Calculated properties

K2MnU3O12 in R-3m; r2SCAN+U shifted to the HSE06 gap; real part of the refractive index at 589 nm with the electric field perpendicular to c 2.18; refractive index along the c axis at 589 nm 2.26
Zr(NH3)F4 in P-1; r2SCAN+rVV10 shifted to the HSE06 gap; refractive index n at 7° from [010] (λ = 589 nm) 1.57; index of refraction at 589 nm along a principal axis tilted 19° from a 1.60; refractive index at 589 nm nearly normal to the ab plane 1.62